Calculated properties

We ran CCSD(T)//ωB97X-D3(BJ) on dissociative electron ionization of gaseous P(CF3)2 to CF3, rearranged P(CF3)⁺ and 2e⁻ (remark: not checked against measurements) and found that its 0 K thermochemical threshold energy is 11.05 eV.
When the gas-phase dissociative ionization e⁻ + Y(vinyl)3 → Y(vinyl)2 + C2H3⁺ + 2 e⁻ is calculated with CCSD(T)//ωB97X-D3(BJ) (remark: not checked against measurements), the 0 K thermochemical threshold energy is 12.17 eV.